crystal & space group & case & experimental value & functional & remark & surface energy [J/m²] \\
\hline
wurtzite GaP & P63mc & (10-10) surface, 13.5 Å film & GaP (F-43m): surface energy = 2 J/m² (single crystal, (111) face, indentation bend fracture) & PBE+D3(BJ) & doubtful: it includes the strain energy of another functional's geometry & 0.89 \\
(11$\bar{2}$0) CuAuLi$_4$Sb$_2$ surface & #160 & slab thickness = 6.8 Å & - & DFT (LDA) & doubtful: it includes the strain energy of another functional's geometry & 0.77 \\